The (001) surface of SbP5 (space group P21/m) (16.3 Å film) was studied in rVV10, where its vacuum work function equals 4.8 eV.

Mg₆RhAg (space group I4/mmm) was studied in HSE06, where its N(E) within ~0.4 eV of E_F equals 0.292 states/eV per atom.

The (110) surface of Zr4TiIn5 (space group P4/mmm) (8.7 Å film) was studied in PBEsol, where its vacuum work function equals 4.0 eV.

Cadmium replacing silver in Pd₂Au₅Ag (space group Pbam) (on 1 of 4 sublattice sites) was studied in PET-OMat-S (machine-learned potential), where its substitution energy equals -0.6 eV.